Q: What does PBEsol on rescaled r2SCAN geometries give for the V_Al–Br complex in Al₃Ti (I4/mmm, tetragonal) (energetically preferred site on the Al sublattice) (remark: not checked against measurements)?
A: The log₁₀(N_vac/N_host) for a trapped Br fraction of 0.5 at T = 100 °C is -71.9, the log₁₀(N_vac/N_host) for a trapped Br fraction of 0.5 at T = 400 °C is -39.7 and the log₁₀(N_vac/N_host) for a trapped Br fraction of 0.5 at T = 800 °C is -24.7.

Q: What does r2SCAN+rVV10 on rescaled r2SCAN geometries give for the V_Co–Br complex in CoSi (P2₁3, cubic) (remark: not checked against measurements; the small cell strains the interstitial, raising its energy)?
A: The log₁₀(N_vac/N_host) for a trapped Br fraction of 0.5 at T = 100 °C is -57.9, the log₁₀(N_vac/N_host) for a trapped Br fraction of 0.5 at T = 400 °C is -32.2 and the log₁₀(N_vac/N_host) for a trapped Br fraction of 0.5 at T = 800 °C is -20.4.